First-principles data

With r²SCAN+rVV10, we obtain for Zr(0001) on a K-terminated KMgF3(001) substrate an equilibrium interfacial distance d_0 of 2.72 Å.
Calculations on an InAsP (75% P)/InGaP (93.75% In) heterostructure on InP(001) with HSE06 + spin-orbit coupling yield a ΔE_c (In0.9375Ga0.0625P relative to InAs0.25P0.75) of 0.116 eV, a ΔE_v (InAs0.25P0.75 relative to In0.9375Ga0.0625P) of 0.156 eV, a calculated E_g(InAs0.25P0.75) of 1.09 eV and a calculated E_g(In0.9375Ga0.0625P) of 1.36 eV.
With r²SCAN+rVV10 with HSE06 band edges, we obtain for an AgCl(110)/SiGe(110) junction a ΔE_v (AgCl relative to SiGe) of -2.24 eV and a ΔE_c (AgCl relative to SiGe) of -0.889 eV.
With r²SCAN+rVV10 with HSE06 band edges, we obtain for Fd-3m LaPt2(110) on F-43m BeTe(110) (remark: this method failed a lab check: a barrier's change between two metals on one substrate) a Schottky barrier Φ_n of 1.65 eV and a Schottky barrier Φ_p of 0.734 eV.
With r²SCAN+rVV10 with HSE06 band edges, we obtain for a hexagonal ZnS(10-10) [4H polytype]/Bi2O2Se(101) junction a ΔE_v (ZnS relative to Bi2O2Se) of -1.00 eV and a ΔE_c (ZnS relative to Bi2O2Se) of 1.49 eV.
With r²SCAN+rVV10 with HSE06 band edges, we obtain for an InF3(0001)/ZnSiO3(100) junction a ΔE_v (InF3 relative to ZnSiO3) of -2.32 eV and a ΔE_c (InF3 relative to ZnSiO3) of -1.44 eV.
With HSE06 + spin-orbit coupling, we obtain for an In0.375Al0.625P0.9375Sb0.0625/Ge heterostructure on GaAs(110) a ΔE_v (In0.375Al0.625P0.9375Sb0.0625 relative to Ge) of -1.12 eV, a calculated E_g(In0.375Al0.625P0.9375Sb0.0625) of 1.91 eV and a calculated E_g(Ge) of 0.711 eV.
Calculations on Pb2ZrTiO6(110) [perovskite (100)]/Ca3WO6(001) with r²SCAN+rVV10 yield a work of separation of 2.91 J m-2, a minimum atom–atom distance between film and substrate of 1.83 Å and an interfacial dipole energy of 0.940 eV.
Calculations on PrHS (P6_3/mmc) with r2SCAN meta-GGA yield a lattice mismatch strain on Si(111) (best symmetry-preserving match) of 3.3 %, a smallest commensurate supercell area on Si(111) with at most 2% strain of 154 Å², an in-plane strain for the best simple symmetry-conserving match to the silicon (111) substrate of 3.3 % and an epitaxial strain on Si(111) (best simple match) of 3.3 %.
With r²SCAN+rVV10, we obtain for NiAl(110) on an Al-terminated V2AlC(0001) substrate a work of separation of 3.08 J m-2, an effective work of adhesion min(W_sep, 2γ_metal) of 3.08 J m-2, a contact angle of 57.3 ° and an equilibrium interfacial distance d_0 of 2.16 Å.
With r2SCAN meta-GGA, we obtain for Tb in contact with GaP(110) a γ_int of -2.93 J m-2.
With r²SCAN+rVV10 with HSE06 band edges, we obtain for a film of TiN(100) on BaZrO3(100), lattice match 2 (remark: this method failed a lab check: a barrier's change between two metals on one substrate) a Schottky barrier Φ_n of 0.390 eV and a Schottky barrier Φ_p of 4.29 eV.